{"formula": "a free-standing (110) film of 10 cation layers cut from zinc blende (F-43m) AlN", "case": "indexed on a 4.4 × 4.4 × 4.4 Å cell, 2×2 cell, with 3 HF taken up on each face per 54 Å² cell", "xc": "PBEsol on r2SCAN+rVV10 geometries", "remark": "not checked against measurements; sensitive to the arrangement of H", "magnitude of the vacuum potential step across the slab [eV]": 0.00}
{"formula": "wurtzite Al0.67Sc0.33N(0001) film sandwiched between two Al(111) electrodes under short-circuit boundary conditions", "case": "8 cation planes thick, ordered alloy with zigzag chains of the rarer cation, fcc Al strained to fit the film, abrupt single-domain model, with 1/3 H added for each outermost cation at its top interface, polarized toward the top interface", "xc": "LDA on r2SCAN+rVV10 geometries", "remark": "not checked against measurements; an electrode reconstructed; an electrode reconstructed in the reference capacitor; includes any change in the interface's reconstruction", "energy change from the stoichiometric interface (relative to H2 at 0 K, uncorrected) [eV per H added]": -0.12}
{"formula": "the reaction C2H2* → 2 CH* on Mo(111)", "xc": "RPBE//rev-vdW-DF2", "remark": "not checked against measurements", "reaction energy relative to isolated adsorbed species, without coadsorbate interactions [eV]": 0.09}
{"formula": "AuAl2 (gold dialuminide)", "sg": "Fm-3m", "case": "point defect Al(Au)", "xc": "r2SCAN + dilute-defect thermodynamics", "remark": "not checked against measurements", "low-temperature effective formation energy at exact stoichiometry [eV]": 1.39}
{"formula": "a-Al2O3 with an OH site density of 7.2 sites/nm²", "case": "reaction C2F3O2* + H* → CF3COOH at a full inhibitor layer of CF3COOH (bound by CF3COOH + OH* → C2O2F3* + H2O; 3.6 per nm²), cell footprint 1.11 nm²", "xc": "transition-state theory on rev-vdW-DF2//r2SCAN+rVV10", "remark": "r2SCAN+rVV10 missed its lab check on layers' densities and losses; one patch of a glass that a learned potential made; the loss may only thin the layer; the slab has a lower form", "log10(net TOF / s⁻¹) at 150 °C, without competing reactions": 1.8, "log10(net TOF / s⁻¹) at 250 °C, without competing reactions": 4.9, "log10(net TOF / s⁻¹) at 350 °C, without competing reactions": 6.9, "log10(net TOF / s⁻¹) at 450 °C, without competing reactions": 8.1}
{"formula": "an O vacancy holding one H in amorphous In-Ga-Zn oxide (In:Ga:Zn = 2:1:1)", "case": "mean over 3 sites with 1 In + 2 Ga around the site", "xc": "DFT-HSE06", "remark": "a learned potential made the glass; not checked against measurements; leaves out levels buried in the valence band; some of its traps are shallow in r2SCAN, and may ionise in a larger cell", "filled Kohn-Sham defect level relative to the conduction band minimum, charge -1 [eV]": -0.90}
{"formula": "aqueous complexation of [NbF4(OH)(H2O)] by HF to produce [NbF5(H2O)2]", "xc": "PBE0-D3(BJ)/SMD//B3LYP-D4 with 12 explicit outer waters", "remark": "not checked against measurements, and ωB97M-V/SMD's mean absolute error on binding constants is 1.8 log units; a species often fell apart among outer waters", "log_10 K (25 °C)": -2.6}
{"formula": "α-quartz silicon(IV) oxide", "sg": "P3_221", "case": "Al(Si)-F(i) complex, charge +1, spin 1/2, about C1 symmetry, nucleus: Al with 4 O at 1.66 to 1.86 Å, part of the defect, 1.74 Å from the atom with the most spin", "xc": "r2SCAN on HSE06 geometries", "remark": "a lower, rearranged state exists; HSE06, which gave the structure, may spread the hole too far", "²⁷Al quadrupolar coupling constant [MHz]": -17.6, "∫(ρ↑ − ρ↓) dV over the atom's Voronoi cell [electrons]": -0.010}
{"formula": "the aqueous equilibrium [Co(OH)3(H2O)]⁻ ⇌ [Co(OH)4]²⁻ + H⁺", "xc": "LC-ωPBE-D3(BJ)/SMD//B3LYP-D4 with no outer waters and a literature proton hydration energy", "remark": "the same calculation in ωB97M-V/SMD missed its lab check; the method's mean absolute error on like measurements is 4.1 log units", "negative base-10 logarithm of the acid dissociation constant at 25 °C": 18.6}
{"formula": "zinc-blende GaP", "sg": "F-43m", "case": "interstitial N, in the lowest form on its migration path", "xc": "DFT-PBEsol", "remark": "not checked against measurements", "lowest eigenvalue of the elastic dipole tensor in charge state -1, with the Fermi level at the VBM (positive for lattice expansion) [eV]": -0.5, "intermediate principal value of the elastic dipole tensor (positive = expansive) for charge state -1, Fermi level at the VBM [eV]": 3.3, "largest eigenvalue of the defect force-dipole tensor at charge -1, with the Fermi level at the valence band edge (positive when the defect expands the lattice) [eV]": 11.4}
{"formula": "loss of one H atom from adsorbed CH3CCH to the Ir(111) surface, leaving CH3CC* and H*", "xc": "rev-vdW-DF2", "remark": "this method missed its lab check", "ETS − EIS, with the adsorbed reactant as initial state [eV]": 1.25, "ETS − E(gas-phase reactant) [eV]": -1.80}
{"formula": "reaction Hf(Cp)* → Hf* + (Cp)* on Hf/N-terminated HfN(100)", "xc": "r2SCAN+rVV10//rev-vdW-DF2", "remark": "this method puts whole depositions too far uphill; the program warned about an electronic state", "reaction energy relative to isolated adsorbed species, without coadsorbate interactions [eV]": 1.10}